DFT results

crystal & symmetry & case & theory & result \\
\hline
Ag2HgSnSe4 & Pmn21 & - & derived from HSE06, and from the study of doping limits (r2SCAN+rVV10, against HSE06's band edges) & span between the two doping limits 0.49 eV \\
tetragonal HgCuAgGeS$_{4}$ & I-4, tetragonal & - & r2SCAN meta-GGA & density 5.55 g/cm³; energy above competing phases 6 meV/atom; cohesive energy 3.20 eV/atom \\
orthorhombic Sn$_{15}$ZnPt$_{16}$Mg$_{32}$ & Fmm2, orthorhombic & - & r2SCAN meta-GGA & net magnetic moment 0.00 μB/atom \\
rhombohedral NiSi$_{64}$ & R-3m, rhombohedral & carbon at an interstitial site (C$_{\mathrm{i}}$) & r2SCAN meta-GGA & volume that one added C atom takes up 4.8 Å³; change of the cell's net moment with one C atom added 0.00 μB \\